Sc$_2$Ge$_2$Te$_5$ [P-3m1], -1% isotropic strain within the (11-20) plane / r2SCAN+rVV10 / a-axis lattice constant: 4.145 Å / c lattice constant: 16.91 Å / theoretical density: 5.719 g cm⁻³ / average nearest-neighbor distance ⟨d$_{NN}$⟩: 2.893 Å / minimum distance from Sc to its nearest neighbors: 2.829 Å / maximum first-shell bond length around scandium: 3.074 Å
BaSr$_2$Ru$_3$O$_9$ [P4/mmm], [100] axis strained uniaxially by -1% / GGA-PBE / net magnetization: 0.37 μ_B/atom
Ta2O5 [Cmmm], +2% uniaxial strain along [010] / PBE0+D3(BJ) / calculated band-gap energy: 4.42 eV; vs experimental value: unstrained Ta2O5 (phase not stated): band gap = 4.0 eV (approximate)
Bi2PbSnO6 [R-3] / LDA (remark: doubtful) / hole eff. mass (directional harmonic avg.): 1.108 m₀